DFT results

When VRu3C (space group Pm-3m) is calculated with r²SCAN, the attenuation length at a wavelength of 30.4 nm from time-dependent DFT is 18.0 nm, the attenuation length at a wavelength of 58.4 nm from time-dependent DFT is 5.1 nm, the reflectivity at 30.4 nm (TDDFT) is 0.69 % and the reflectivity at 58.4 nm (TDDFT) is 29.6 %.
We ran r²SCAN on CNNb$_2$ (space group R$\bar{3}$m) and found that its attenuation length at a wavelength of 30.4 nm from time-dependent DFT is 6.6 nm, its attenuation length at a wavelength of 58.4 nm from time-dependent DFT is 5.3 nm, its reflectivity at 30.4 nm (TDDFT) is 3.26 % and its reflectivity at 58.4 nm (TDDFT) is 28.5 %.
When C$_2$HfNb (space group R$\bar{3}$m) is calculated with r²SCAN, the attenuation length at a wavelength of 30.4 nm from time-dependent DFT is 6.7 nm, the attenuation length at a wavelength of 58.4 nm from time-dependent DFT is 6.7 nm, the reflectivity at 30.4 nm (TDDFT) is 3.21 % and the reflectivity at 58.4 nm (TDDFT) is 32.2 %.